Compound, Space group, Theory, Remark, Zone-centre transverse optical phonon frequency [cm⁻¹], measured
cadmium silicon diphosphide chalcopyrite, -, DFT (PBEsol), the highest polar mode's, 476, -
beta-MnS, F-43m, HSEsol, -, 291, -
xenotime yttrium(III) phosphate, "I41/amd, #141", r2SCAN+D3, the highest polar mode's, 1064, -
cubic columbium carbide, -, optB86b-vdW, -, 530, "zone-centre TO phonon = 17 THz (zone-centre optical mode, TO and LO not distinguished)"
KYbW2O8, C2/c, r2SCAN+D4, the highest polar mode's, 928, -
c-boron monophosphide, -, LAK, -, 827, zone-centre TO phonon = 799 cm⁻¹ (zincblende)
KPb2Cl5, P21/c, HSE06+D3, it relaxed far from the starting structure; the highest polar mode's, 223, -
rocksalt potassium iodide, -, r2SCANh, -, 100, zone-centre TO phonon = 102 cm⁻¹ (NaCl type)